Simulation summary

We ran r2SCAN on zirconium gallium carbide (Zr₄GaC₃) [P6₃/mmc] and found that its E_f is -0.94 eV atom⁻¹. We ran r2SCAN on BaAlGeH [P3m1] and found that its E_f is -0.64 eV atom⁻¹.